DFT results

1. tetragonal Nb14FePt in P4/mmm, neutral vacant Nb site (VNb) (site 2 of 5), 32-atom cell, from the pure elements: BEEF-vdW (remark: doubtful: it includes the strain energy of another functional's geometry) formation energy 2.65 eV
2. cubic Nb6FeRh in Pm-3, neutral Nb-on-Rh antisite defect (NbRh), 32-atom cell, from the pure elements: HSE06 (remark: doubtful: it includes the strain energy of another functional's geometry) formation energy 2.06 eV